We ran transition-state theory on PBEsol with r2SCAN+rVV10's prefactor on a single Pt adatom on Au(111) under 1.5% of biaxial compression (remark: not checked against measurements) and found that its rate per path of hopping in the easiest direction (25 °C) is 1e+10 s⁻¹, its rate per path of hopping in the easiest direction (100 °C) is 3e+10 s⁻¹ and its rate per path of hopping in the easiest direction (250 °C) is 1e+11 s⁻¹. When a single Au adatom on Rh(111) under 3% of biaxial compression is calculated with transition-state theory on RPBE with PBEsol's prefactor (remark: not checked against measurements), the rate per path of hopping in the easiest direction (25 °C) is 2.6e+10 s⁻¹ and the rate per path of hopping in the easiest direction (100 °C) is 5.5e+10 s⁻¹.